[B2GP-PLYP-D3(BJ)//ωB97X-D3(BJ)] dissociative electron attachment to gas-phase ScO(OH) forming OH⁻ and ScO (remark: not checked against measurements): thermochemical threshold Eth(0 K) = 2.94 eV
[ωB97M-V//ωB97X-D3(BJ)] gas-phase dissociation Ta(NtBu)H2⁺ → Ta(NtBu)H⁺ + H (remark: not checked against measurements): dissociation energy (T = 0 K) = 2.94 eV
[scalar-relativistic r2SCAN] isolated neutral Xe–Bi atom pair, lowest electronic state found, positive when Bi carries the partial positive charge: permanent dipole moment (PDM) at R = 0.4 Å = -3.03 D, permanent dipole moment (PDM) at R = 0.45 Å = -3.09 D, permanent dipole moment (PDM) at R = 0.5 Å = -2.10 D, permanent dipole moment (PDM) at R = 0.6 Å = -0.98 D, permanent dipole moment (PDM) at R = 0.7 Å = 0.39 D, permanent dipole moment (PDM) at R = 0.8 Å = 0.29 D
[r2SCAN ΔSCF] am-Ga2O3, O atom (of those within 4 Å) whose 1s level changes most at an O vacancy (charge +2) (remark: not checked against measurements; a learned potential made the glass; without the cell's charged background, about 0.2 eV higher per unit of positive charge; some sites aren't minima in HSE06; some sites include a lasting rearrangement of the glass): O 1s ⟨ΔEb⟩ over 16 sites (zero at the mean O binding energy of the film without defects) = 0.41 eV, O 1s core-level shift (CLS) from the mean O 1s BE of the defect-free film, minimum across 16 sites = 0.00 eV, maximum ΔEB(O 1s) over 16 sites, referenced to the mean for O in the defect-free film = 0.80 eV
[r2SCAN on r2SCAN+rVV10 geometries] porous OSG (SiCOH) with CH3/Si = 2/3 (Si27C18O45H54 cell), one triplet O2 molecule, energetically preferred site in one glass model, centered 2.9 Å from the nearest atom of the unperturbed network, closest approach O–H at 2.65 Å (remark: not checked against measurements; the glass is a bond-switching model; the search can miss sites where the gas takes an electron or reacts): binding energy of the dissolved species in the host (free gas as zero, negative if bound) = -0.07 eV
[r2SCAN-D4//ωB97X-D3(BJ)] gas-phase dissociative ionization e⁻ + GaMeEt → GaEt + CH3⁺ + 2 e⁻ (remark: not checked against measurements): thermochemical threshold Eth(0 K) = 11.64 eV
[scalar-relativistic MP2] isolated neutral Ti–W atom pair, lowest-lying state found, measured from the free-atom dissociation limit (remark: not checked against measurements; lacks spin-orbit coupling, which matters here; less sure, as one determinant describes the pair poorly; far from CCSD(T), as second order isn't enough): pair potential V(r) at r = 1.6 Å = -2.829 eV
[RPBE on rescaled r2SCAN geometries] Zr (P6_3/mmc, #194), O trapped at a vacancy, equilibrated vacancies, P_H2O = P_H2 = 1 bar, provided no compound phase forms (remark: not checked against measurements; a site further from the vacancy may bind it more; beyond the dilute limit, so only a formal value): base-10 logarithm of the solid solubility of oxygen at 100 °C in atoms per matrix atom = 10.9, base-10 logarithm of the solid solubility of oxygen at 400 °C in atoms per matrix atom = 5.5, base-10 logarithm of the solid solubility of oxygen at 800 °C in atoms per matrix atom = 3.2